Computed values

Within MACE-MPA-0+D3(BJ) (machine-learned potential), ordered InP0.25As0.25Sb0.5 [R3m] (under 1 GPa) is found to have an atomic volume of 30 Å3/atom. LaIrGeN [P4/nmm] was studied in DFT-PBEsol, where its atomic volume equals 17 Å3/atom. TaV5Sn6 [Immm] was studied in DFT-PBEsol, where its atomic volume equals 20 Å3/atom. La3CuSnSe7 [P6_3] ([11-20] axis strained uniaxially by -1.5%) was studied in PET-MAD-S 1.6+D3(BJ) (machine-learned potential), where its atomic volume equals 26 Å3/atom. Within DFT (r2SCAN), Ti3GaC2 MAX phase is found to have an atomic volume of 12 Å3/atom. Within GFN1-xTB (tight binding), IrPt7 [Fm-3m] is found to have an atomic volume of 17 Å3/atom. Cu5Ga [Cmmm] was studied in hybrid DFT (HSE06), where its atomic volume equals 12 Å3/atom. Ga3P2N [P3m1] was studied in PET-OMAD-S (machine-learned potential), where its atomic volume equals 17 Å3/atom. Within hybrid DFT (HSE06), SrIrCoB2 [I-4m2] is found to have an atomic volume of 15 Å3/atom. Within HISS, CsFeF6 [R-3m] is found to have an atomic volume of 18 Å3/atom. CaMgO2 [P4/nmm] was studied in vdW-DF3-opt2, where its atomic volume equals 13 Å3/atom. NiAl5 [C2/m] was studied in r2SCAN-L, where its atomic volume equals 14 Å3/atom.